Computed values

According to PET-OMat-S (machine-learned potential), Ni6VSi (space group P4/mmm) has a Hill shear modulus of 95.85 GPa, a Young's modulus E in the Hill approximation of 249.9 GPa, an elastic stiffness constant C11 of 303.7 GPa, an elastic stiffness constant C12 of 163.6 GPa, an elastic stiffness constant C13 of 171.4 GPa and an elastic stiffness constant C33 of 291.1 GPa.

At the PET-OMat-S (machine-learned potential) level, Cr3Rb2CsSe6 (space group Cm) shows a Hill shear modulus of 24.08 GPa, a Young's modulus E in the Hill approximation of 60.58 GPa, a Γ-point frequency of the computational cell's topmost phonon branch of 244.1 cm-1, an excess enthalpy over a mechanical mixture of R3m RbCrSe2 and R3m CsCrSe2 of 3.029 meV/atom, an isotropic Poisson ratio (VRH) of 0.258 and a polycrystalline longitudinal sound velocity of 3.845 km/s.

According to PET-MAD-S 1.6 (machine-learned potential), BaAg2Ge2 (space group Fmmm) has a Hill shear modulus of 33.79 GPa, a Young's modulus E in the Hill approximation of 86.09 GPa, an isotropic Poisson ratio (VRH) of 0.274, a polycrystalline longitudinal sound velocity of 3.870 km/s, a transverse acoustic velocity vT in polycrystalline form of 2.159 km/s and a Debye temperature from elastic wave velocities of 252.3 K.

According to PET-OMat-S (machine-learned potential), Au3LaGe (space group Cm) has a Hill shear modulus of 16.51 GPa, a Young's modulus E in the Hill approximation of 46.55 GPa, an isotropic Poisson ratio (VRH) of 0.410, a polycrystalline longitudinal sound velocity of 2.984 km/s, a transverse acoustic velocity vT in polycrystalline form of 1.166 km/s and a Debye temperature from elastic wave velocities of 140.5 K.